With r²SCAN+rVV10, we obtain for Cd incorporated on the Mo sublattice (CdMo) (site 2 of 2) in monoclinic Zn3Mo2O9 (space group P21/m) (1/4 substitution) a total spin moment per cell of 4 μB and a largest local spin magnetic moment μ_spin of 0.866 μB.
With TM, we obtain for trigonal Sc4Ni6SiGe (space group P-3m1) a density of states within about 0.4 eV of the Fermi energy of 0.606 states/eV per atom.
With GGA-PBEsol, we obtain for a (111) surface slab of Sr2Rh (about 8 Å thick, with lanthanum in place of the outermost strontium) an average nearest-neighbour interatomic distance of 3.102 Å, a vertical height h between the lowest and highest atoms of 6.159 Å and a substituent–host nearest-neighbor distance in the film of 3.047 Å.
Calculations on a (110)-oriented monoclinic PtSbAs surface (space group P21/c) (thickness t = 8.8 Å) with BEEF-vdW (remark: doubtful: it includes the strain energy of another functional's geometry) yield an E_surf of 1.06 J m-2.
Calculations on a neutral missing Rb atom (VRb) in monoclinic RbAlS2 (space group C2) (32-atom supercell) with MS-B86bl yield a calculated width of the largest electronic gap close to EF of 4.198 eV and a calculated gap between the highest occupied and lowest unoccupied levels of 0.000 eV.
With r²SCAN, we obtain for cubic Ta4GaTe4S4 (space group F-43m) a cell length a of 10.89 Å, a theoretical density of 7.359 g/cc, an average nearest-neighbour interatomic distance of 2.472 Å and a mean nearest-neighbour distance of Te of 2.560 Å.
With optPBE-vdW, we obtain for monoclinic La3InO3 (space group C2/m) (remark: doubtful) a density of states within about 0.4 eV of the Fermi energy of 0.308 states/eV per atom.
With HSE, we obtain for a (100)-oriented monoclinic Sr2SnS3 surface (space group C2/c) (thickness t = 12.6 Å) an electron affinity χ of 1.43 eV.
With r²SCAN+D4, we obtain for a (11-20)-oriented rhombohedral MgS2 surface (space group R-3m) (thickness t = 7.9 Å) an electron affinity χ of 3.84 eV.
With MACE-MPA-0 (machine-learned potential), we obtain for tetragonal TaCo4Al5 (space group P4/mmm) a volume per atom of 12.6 Å³ per atom.
Calculations on a neutral interstitial Cu atom (Cu_{i}) in hexagonal ruthenium(III) bromide (RuBr3) (space group P63/mcm) (24-atom supercell) with r²SCAN+rVV10 yield a displacement d_max of the most displaced host atom of 0.037 Å.
With r²SCAN, we obtain for a (001)-oriented tetragonal MoFe4 surface (space group I4/mmm) (thickness t = 14.5 Å) a work function Φ of 3.83 eV.
Calculations on Pb incorporated on the Li sublattice (PbLi) (site 1 of 3) in monoclinic lithium platinate (Li2PtO3) (space group C2/m) (1/12 substitution) with GGA-PBEsol yield a ΔE_sub of 4.48 eV.
With r²SCAN, we obtain for orthorhombic MnAu5Cu6 (space group Immm) a density of states within about 0.4 eV of the Fermi energy of 0.305 states/eV per atom, a spin polarisation near the Fermi level of -9.26 % and a largest local spin magnetic moment μ_spin of 4.196 μB.
Calculations on Sn incorporated on the Ge sublattice (SnGe) (site 1 of 2) in tetragonal ordered Ge0.375Si0.625 (space group I-42m) (1/24 substitution) with r²SCAN yield a cell length a of 5.535 Å, a cell length c of 11.06 Å, a ⟨dNN⟩ (dopant site, 4-fold coordination) of 2.546 Å and a relative variation of the volume per atom of 0.783 %.
With HSE06+D3, we obtain for an isolated sheet of monoclinic MgB2F8 (space group C2/m) (1 ML) a calculated bandgap of 10.59 eV.
Calculations on Cd6Te5Se (space group I222) with LDA yield a density of states within about 0.4 eV of the Fermi energy of 0.058 states/eV per atom.
With r²SCAN, we obtain for HfNi2Si2 (space group I4/mmm) a cell length a of 3.724 Å and a cell length c of 9.624 Å.
With HISS, we obtain for Ca2MnI6 (space group R-3) a largest local spin magnetic moment μ_spin of 4.752 μB.
As measured, Si0.5Ge0.5 (alloy, amorphous) has an optical gap of 1.43 eV (film, hydrogenated a-Si,Ge:H, about 50 at.% Ge, magnetron sputtered, Tauc plot). With HISS, we obtain for the (001) surface of SiGe (space group P4122) (6.9 Å film, hydrogen-capped) a calculated bandgap of 2.81 eV.
Calculations on a (10-10)-oriented hexagonal TiCoAl surface (space group P-62m) (thickness t = 13.9 Å) with GGA-PBEsol yield a density of states within about 0.2 eV of the Fermi energy of 0.821 states/eV per atom, a spin polarisation near the Fermi level of 4.06 % and a largest local spin magnetic moment μ_spin of 0.283 μB.
Calculations on a (010)-oriented monoclinic Ta3NbV surface (space group C2/m) (thickness t = 9.1 Å) with rev-vdW-DF2 (remark: doubtful: it includes the strain energy of another functional's geometry) yield an E_surf of 2.59 J m-2.
With r²SCAN, we obtain for tetragonal Ti2TaNi2Al5 (space group P4/mbm) a density of states within about 0.4 eV of the Fermi energy of 0.589 states/eV per atom.
Calculations on neutral antisite Te on the Co sublattice (TeCo) (next to 2 Br and 4 Te) in orthorhombic Co2Te2ClBr (space group Pmm2) (supercell size: 24 atoms, reference: pure elements) with BEEF-vdW (remark: doubtful: it includes the strain energy of another functional's geometry) yield an energy of formation of 1.94 eV.
With v2-sregTM, we obtain for tetragonal Nb2Rh3Zn (space group P4/mmm) a density of states within about 0.2 eV of the Fermi energy of 0.809 states/eV per atom.
Calculations on tetragonal YV4Fe8 (space group I4/mmm) with EV93 (remark: doubtful) yield a density of states within about 0.4 eV of the Fermi energy of 1.018 states/eV per atom, a spin polarisation near the Fermi level of -2.12 % and a largest local spin magnetic moment μ_spin of 1.779 μB.
With GGA-PBEsol, we obtain for a (001) surface slab of Y2NiSi2 (thickness: approx. 9 Å, indexing: ordered cell, substitution: La for outermost Y) a work function Φ of 2.36 eV.
Calculations on a neutral missing Si atom (VSi) in monoclinic calcium strontium orthosilicate (SrCaSiO4) (space group P21/m) (28-atom supercell) with M06-SX yield a calculated width of the largest electronic gap close to EF of 5.043 eV and a calculated gap between the highest occupied and lowest unoccupied levels of 5.043 eV.
With GGA-PBEsol, we obtain for monoclinic Sr4Ni3PdSe8 (space group C2/m) a ΔHf of -1.06 eV per atom.
With r²SCAN+D3(BJ), we obtain for monoclinic InSiS3 (space group C2/m) an average interlayer distance d of 10.36 Å.
Calculations on a neutral missing Zr atom (VZr) in tetragonal Zr2Ir3PtSi4 (space group P-4m2) (supercell size: 30 atoms, reference: pure elements) with GGA-PBEsol yield an energy of formation of 3.83 eV.
With r²SCAN, we obtain for the (311) surface of L12 TiIr3 (space group Pm-3m) (3.5 Å film) a work function Φ of 4.63 eV.